DFT results

According to LDA, CdY2O4 [Cmcm, No. 63] has a hole mass (harmonic mean over directions) of 0.959 m_e. At the PBEsol level, rock-salt CsF [Fm-3m] (+0.75% biaxial strain in the (001) plane) (remark: doubtful) shows a hole mass (harmonic mean over directions) of 1.783 m_e. At the TASK level, B4CO4 [I-4, No. 82] shows a hole mass (harmonic mean over directions) of 1.988 m_e. According to r2SCAN+D3(BJ), Zn6TiO8 [Fm-3m, No. 225] has a hole mass (harmonic mean over directions) of 0.864 m_e. At the PBEsol level, ordered AlP0.6As0.4 [I-4m2, No. 119] shows a hole mass (harmonic mean over directions) of 0.320 m_e, a shear modulus (Hill average) of 43.18 GPa, a Young's modulus (Hill average) of 110.0 GPa, an elastic constant C11 of 147.5 GPa and an elastic constant C12 of 34.35 GPa. At the MS-B86bl level, SrPbAlNbO6 [F-43m, No. 216] (remark: doubtful) shows a hole mass (harmonic mean over directions) of 1.421 m_e. According to PBEsol+SOC, HfAuAl [F-43m, No. 216] has a hole mass (harmonic mean over directions) of 1.243 m_e. According to SCAN, BiSbSTe2 [P2/m, No. 10] (remark: doubtful: the gap is so narrow that the bands may be inverted) has a hole mass (harmonic mean over directions) of 0.124 m_e. At the r2SCAN level, ordered ZnZr0.5Ti0.5N2 [P2/m, No. 10] (remark: doubtful) shows a hole mass (harmonic mean over directions) of 0.587 m_e. According to r2SCAN, ordered In0.5Al0.5Se [C2/c, No. 15] has a hole mass (harmonic mean over directions) of 0.477 m_e and a highest zone-centre vibration of the computed cell of 422.6 cm⁻¹. According to LDA, BAlPSb [R3m] has a hole mass (harmonic mean over directions) of 0.261 m_e, a shear modulus (Hill average) of 63.45 GPa, a Young's modulus (Hill average) of 155.2 GPa, an elastic constant C11 of 188.6 GPa and an elastic constant C12 of 46.47 GPa. According to r2SCAN, AcLuSe3 [Cmcm, No. 63] has a hole mass (harmonic mean over directions) of 0.438 m_e. According to r2SCAN, ScCoH6 [R-3m, No. 166] has a hole mass (harmonic mean over directions) of 0.232 m_e. According to OFR2, CaSnTe2 [P4/mmm, No. 123] has a hole mass (harmonic mean over directions) of 0.041 m_e. According to PBEsol, Ca2MgTe3 [P-3m1, No. 164] has a hole mass (harmonic mean over directions) of 0.330 m_e, a shear modulus (Hill average) of 25.84 GPa, a Young's modulus (Hill average) of 64.68 GPa, an elastic constant C11 of 75.09 GPa and an elastic constant C12 of 25.35 GPa. According to PBEsol, LiAg3TiSeS3 [R3m, No. 160] has a hole mass (harmonic mean over directions) of 0.611 m_e, a shear modulus (Hill average) of 14.63 GPa, a Young's modulus (Hill average) of 38.91 GPa, a highest zone-centre vibration of the computed cell of 363.6 cm⁻¹, a Poisson's ratio (Hill average) of 0.330 and a longitudinal speed of sound in a polycrystal of 3.570 km/s.